r2SCAN with HSE06 band edges run on AlZnAgF6 (P-31c, trigonal), Sr dopant on an Ag site (remark: further charges may be stable) finished: number of unpaired spins in charge state +1 = 0.00, number of unpaired spins in charge state 0 = 1
r2SCAN+U run on NiCaP2O7 (P-1, triclinic), (001)-oriented surface, top layer a half-occupied layer of O, then a half-occupied layer of O and Ca finished: displacement of surface oxygen atoms away from the middle of the slab = -0.31 Å
DFT (r2SCAN) run on molybdenum diarsenide (C2/m, monoclinic) finished: ΔHf = -0.27 eV/atom
r2SCAN+rVV10 with HSE06 band edges run on ScAsS3 (Pnma, orthorhombic), S interstitial (remark: further charges may be stable) finished: E(2+/0) - E_VBM = 0.77 eV, E_CBM - E(2+/0) = 0.82 eV